First-principles data

Task: estimate the DFT (r2SCAN) result for rhenium in place of an tantalum atom in amorphous Ta50Si20N30 (arithmetic mean over sites) (remark: not checked against measurements; a learned potential made the glass; sites were chosen for an easy hop of the host's atom).
Answer: barrier to hop into a neighbouring Ta vacancy 1.93 eV